Co₄CuAgSn₈ (C2/m)
functional: MACE-MPA-0 (machine-learned potential)
formation energy: 0.0 eV/atom

La₃InSn₃ (P-1), neutral vacancy on the In sublattice, simulation box of 28 atoms
functional: r2SCAN+SOC
density of states within about 0.4 eV of the Fermi level: 0.689 states/eV per atom

Mg2SiO4 (Cmc21), B substituting for Si, 1 in 6
functional: SCAN
net spin moment of the cell: 1 μB
largest spin moment on one atom: 0.552 μB

YZr₃N₄ (Pm-3m), neutral C in an interstitial position, 32-site supercell, all Δμ = 0 relative to the elemental phases
functional: HSE06 hybrid DFT
remark: doubtful: it includes the strain energy of another functional's geometry
formation energy: 3.9 eV

wurtzite AlP (P63mc), (11-20) surface, 7.7 Å film
functional: revTPSS
ionization energy: 5.9 eV

Sr₂Bi₂O₅ (Pnma)
functional: DFT-LDA
remark: doubtful: it includes the strain energy of another functional's geometry
formation energy: -2.2 eV/atom

MgHfO3 (R-3)
functional: RPA@r2SCAN
formation energy: -3.4 eV/atom

Sn₆GeSi₅ (P3m1), neutral vacancy on the Sn sublattice (site 5 of 6), simulation box of 36 atoms
functional: SG4
theoretical gap between filled and empty levels: 0.000 eV

RaB₂SnO₆ (R-3), substitutional Zr impurity at the Sn site, site fraction 1/7
functional: HSE06 hybrid DFT
lattice constant a: 5.090 Å
lattice constant c: 17.92 Å
mean distance from the doped site to its 6 nearest neighbours: 2.081 Å
change in volume per atom: 0.191 %

(11-20) Rb₂NaIrCl₆ surface (P-3m1), 10.5 Å thin film
functional: BLYP
ionization energy: 4.9 eV

(010) Ag₃InSn₂ surface (Cmcm), 4.3 Å thin film
functional: r2SCAN meta-GGA
mean distance to the nearest neighbour: 2.758 Å
distance between the film's outermost nuclei: 4.547 Å
shortest distance between two atoms: 2.654 Å

CdSn₇O₈ (Pmm2)
functional: r2SCAN meta-GGA
remark: doubtful: it includes the strain energy of another functional's geometry
formation energy: -1.3 eV/atom

(101) U₂O₂Te surface (I4/mmm), 7.4 Å thin film
functional: GGA-PBEsol
remark: doubtful
work function: 2.5 eV

(100) Ni₅Ga₂Si surface (I4/mmm), 9.1 Å thin film
functional: HISS
work function: 4.9 eV

W2Si (I4/mcm), neutral W vacancy, 24-atom cell
functional: revTPSS
density of states within about 0.4 eV of the Fermi level: 0.575 states/eV per atom

ordered In₀.₆Ga₀.₄P₀.₆Sb₀.₄ (Cm)
functional: PET-OMat-S (machine-learned potential)
lowest optical phonon at the zone centre (negative if imaginary): 40.27 cm⁻¹

B2 RhAl (Pm-3m), substitutional Y impurity at the Rh site, site fraction 1/16
functional: r2SCAN meta-GGA
density of states within about 0.4 eV of the Fermi level: 0.331 states/eV per atom

Ti₃CoAl₈ (P2/m), neutral vacancy on the Al sublattice (site 3 of 5), simulation box of 24 atoms
functional: DFT-LDA
density of states within about 0.4 eV of the Fermi level: 0.579 states/eV per atom

(10-10) ZrRhAs surface (P-62m), 22.9 Å thin film
functional: GGA-PBEsol
remark: doubtful: the cell's symmetry or starting geometry may have kept it from a lower structure
surface energy: 2.2 J/m2

BeZn2SeTe2 (P3m1), (11-20) surface, 8.2 Å film
functional: HISS
ionization energy: 6.3 eV

TaRhCoZn (I-4m2)
functional: PET-OMat-S (machine-learned potential)
lowest optical phonon at the zone centre (negative if imaginary): 129.6 cm⁻¹

(100) LaRhNP surface (P4/nmm), 3.9 Å thin film
functional: HSE06 hybrid DFT
ionization energy: 3.0 eV

(10-10) Ca₃STe₂ surface (P6₃/mmc), 11.0 Å thin film
functional: optPBE-vdW
remark: doubtful: it includes the strain energy of another functional's geometry
surface energy: 1.0 J/m2

Cd4ZnHgS6 (Cm)
functional: r2SCAN meta-GGA
mean electron effective mass: 0.14 m_e